DFT results

* gas-phase dissociative electron attachment e⁻ + Sb(OMe)2 → Sb(OMe) + OCH3⁻: ωB97M-V//ωB97X-D3(BJ) (remark: not checked against measurements) thermodynamic threshold (T = 0 K) 1.37 eV